| Crystal | Symmetry | System | Functional | Energy relative to the unstrained cell [meV/atom] | Uniaxial stress, positive in tension [GPa] |
|---|---|---|---|---|---|
| BiLaNa2S3Te | Pm, monoclinic | +0.5% uniaxial deformation along [001] | DFT (PBEsol) | 0.110 | 0.269 |